Calculations on the 189Os Mössbauer parameters of CdOsBr6 [No. 12] with r²SCAN+rVV10 yield a quadrupole coupling eQV_zz at the Os site of 18.99 mm/s, a principal EFG component V_zz at the Os site of 26.7 ×10²¹ V/m² and an Os-site field-gradient asymmetry parameter of 0.04.
Calculations on free carriers (electrons) in sulvanite-type copper vanadium telluride with HSE06+SOC yield a maximum power factor divided by relaxation time at 300 K with a Seebeck coefficient magnitude of at least 100 μV/K of 16 ×10¹⁰ W/(m K² s).
Calculations on HgCd2SeS2 [No. 36] with r²SCAN+rVV10 yield a Se rms displacement from equilibrium along a, ⟨u_a²⟩^(1/2), at 298 K of 0.129 Å, an rms displacement of Se along the b axis at 298 K of 0.142 Å, a square root of the c-axis mean-square displacement (MSD) of Se at 298 K of 0.148 Å, a S rms displacement from equilibrium along a, ⟨u_a²⟩^(1/2), at 298 K of 0.133 Å, an rms displacement of S along the b axis at 298 K of 0.127 Å and a square root of the c-axis mean-square displacement (MSD) of S at 298 K of 0.127 Å.
Calculations on VO2(B) [C2/m] with r2SCAN yield a spin wave stiffness parameter D_sw of 402 meV Å² and an exchange stiffness A of 4.7 pJ/m.